Computed values

DFT-r2SCAN predicts that TaNi<sub>4</sub>Cu [F-43m, #216] has a calculated VBM–CBM gap of 0.00 eV.

DFT-PBEsol gives KRbLaAsSe4 [P2/m] a harmonic average of the effective mass of holes over crystal directions of 0.671 m0, an arithmetic mean of the Voigt and Reuss shear moduli of 20.08 GPa, an E<sub>Hill</sub> of 51.10 GPa, a polycrystalline Poisson's ratio ν (Hill average) of 0.272 and a longitudinal sound speed in the polycrystalline material of 3.745 km s⁻¹.

MS0 gives CsOsF<sub>6</sub> [R-3, #148] a highest spin moment of any atom of 2.262 Bohr magnetons.

DFT-HSE06 gives Co<sub>2</sub>AlSi [P4/mmm, #123] a K<sub>0</sub> of 208 GPa.